rev-vdW-DF2 predicts that α-nitrogen (N) (P = 4.5 GPa) has a mean atomic volume of 14 Å³ per atom.
DFT (PBEsol) gives YTiO (P4/nmm, no. 129) a mean atomic volume of 15 Å³ per atom.